We ran WC on CuPt-ordered InSb<sub>0.5</sub>As<sub>0.5</sub> and found that its ΔH<sub>f</sub> is -0.13 eV per atom.
When CGeSi<sub>3</sub>Sn in P1 is calculated with r2SCAN (remark: doubtful: it includes the strain energy of another functional's geometry), the ΔH<sub>f</sub> is 0.23 eV per atom.
When AgBiO3 in R-3 is calculated with PBEsol, the ΔH<sub>f</sub> is -0.60 eV per atom.
We ran LDA on a two-dimensional (2D) nanosheet of MoNbS<sub>4</sub> in C2/m (1-layer slab) (remark: doubtful: it includes the strain energy of another functional's geometry) and found that its ΔH<sub>f</sub> is -1.07 eV per atom.
When AgO<sub>6</sub>Ti<sub>2</sub>Y in Pmn2<sub>1</sub> is calculated with MACE-MPA-0 (machine-learned potential), the ΔH<sub>f</sub> is -2.84 eV per atom.
When ordered Sn<sub>1.5</sub>Ge<sub>1.5</sub>C in R3m is calculated with LDA, the ΔH<sub>f</sub> is 0.71 eV per atom.
We ran r2SCAN on scheelite-type O<sub>4</sub>PbW (remark: doubtful: it includes the strain energy of another functional's geometry) and found that its ΔH<sub>f</sub> is -2.09 eV per atom. Measurements on it find a formation enthalpy of -1121 kJ/mol (tetragonal).
We ran PET-OMat-S (machine-learned potential) on MoTi in Cmmm and found that its ΔH<sub>f</sub> is -0.08 eV per atom.
When VTaC2 in R-3m is calculated with PBE, the ΔH<sub>f</sub> is -0.55 eV per atom.
We ran PET-MAD-S 1.6 (machine-learned potential) on Ga4AlP5 in Imm2 and found that its ΔH<sub>f</sub> is -0.56 eV per atom.
When Na<sub>2</sub>SSe<sub>2</sub> in Cmc2<sub>1</sub> is calculated with vdW-DF-cx, the ΔH<sub>f</sub> is -0.68 eV per atom.
We ran RPBE on CaO<sub>3</sub>S in Pnma (remark: doubtful: it includes the strain energy of another functional's geometry) and found that its ΔH<sub>f</sub> is -1.91 eV per atom. Experimentally, CaO3S (phase not stated) has a formation enthalpy of -1156 kJ/mol (298 K).